First-principles data

Crystal & Space group & System & Method & Calculated energy gap [eV] & expt. \\
\hline
Pt2Ge2TeSe & P21 & +2% uniaxial strain along [010] & HSE & 0.48 & - \\
HfZnMgO4 & Cm & - & HSE & 4.91 & - \\
IrNi5 & P-62m & at 4 GPa & HSEsol & 0.00 & - \\
NiAs-type baria & P63/mmc & at p = 4 GPa & DD-PBE0 & 4.25 & BaO (phase not stated) at ambient pressure: band gap = 3.98 eV (2 K, direct, at X) \\